Cs<sub>2</sub>SnGeBr<sub>6</sub> in Cm, #8; r2SCAN; ε<sub>inf</sub> 5.94
BAsO<sub>3</sub> in Cc, #9; r2SCAN; ε<sub>inf</sub> 2.94; frequency of the lowest-lying optic mode at the zone centre 87 cm⁻¹; highest Γ-point phonon frequency including LO–TO splitting 1405 cm⁻¹
Mg<sub>7</sub>Si<sub>3</sub>O<sub>13</sub> in P-43n, #218; r2SCAN; ε<sub>inf</sub> 2.52
potassium lithium beryllium fluoride K<sub>2</sub>Li<sub>2</sub>Be<sub>3</sub>F<sub>10</sub> in P2<sub>1</sub>2<sub>1</sub>2, #18; r2SCAN; ε<sub>inf</sub> 1.67
indium aluminum fluoride In<sub>2</sub>AlF<sub>9</sub> in P321, #150; r2SCAN; ε<sub>inf</sub> 1.98; frequency of the lowest-lying optic mode at the zone centre 32 cm⁻¹; highest Γ-point phonon frequency including LO–TO splitting 722 cm⁻¹; mean infrared-active phonon frequency 126 cm⁻¹
TlTaO<sub>2</sub>I<sub>2</sub> in P4/mmm, #123; r2SCAN; ε<sub>inf</sub> 6.86
cesium scandium telluride CsScTe<sub>2</sub> in P6<sub>3</sub>/mmc, #194; r2SCAN; ε<sub>inf</sub> 7.04
Y<sub>2</sub>(SO<sub>4</sub>)<sub>3</sub> (yttrium sulfate) in C222, #21; r2SCAN; ε<sub>inf</sub> 2.54; frequency of the lowest-lying optic mode at the zone centre 32 cm⁻¹; highest Γ-point phonon frequency including LO–TO splitting 1243 cm⁻¹
Sr<sub>3</sub>As<sub>11</sub>P<sub>3</sub> in P2<sub>1</sub>, #4; r2SCAN; ε<sub>inf</sub> 9.98
CsSrAsO<sub>4</sub> in Cmcm, #63; r2SCAN; ε<sub>inf</sub> 2.91; frequency of the lowest-lying optic mode at the zone centre 19 cm⁻¹; highest Γ-point phonon frequency including LO–TO splitting 881 cm⁻¹
HgWO4 in C2/c; HSE06; ε<sub>inf</sub> 4.15; frequency of the lowest-lying optic mode at the zone centre 54 cm⁻¹; highest Γ-point phonon frequency including LO–TO splitting 993 cm⁻¹
Mg(IO<sub>3</sub>)<sub>2</sub> (magnesium iodate) in P2<sub>1</sub>, #4; HSE06; ε<sub>inf</sub> 3.12; frequency of the lowest-lying optic mode at the zone centre 52 cm⁻¹; highest Γ-point phonon frequency including LO–TO splitting 886 cm⁻¹
CdAs<sub>2</sub> (cadmium diarsenide) in I4<sub>1</sub>22, #98; r2SCAN; ε<sub>inf</sub> 12.46; vs expt.: electronic permittivity = 10 (high-frequency reflectivity)
Ag<sub>2</sub>GaBSe<sub>4</sub> in Pc, #7; r2SCAN; ε<sub>inf</sub> 7.86
TlSbP2Se6 in P21; r2SCAN; ε<sub>inf</sub> 8.59
sodium palladium arsenide Na<sub>2</sub>PdAs<sub>2</sub> in Cmcm, #63; r2SCAN; ε<sub>inf</sub> 13.26